First-principles data

- Cl4CsK2Tl in P2/m: r²SCAN electron band mass 0.72 m_0
- Mg2SSeTeZn in C2: r²SCAN electron band mass 0.22 m_0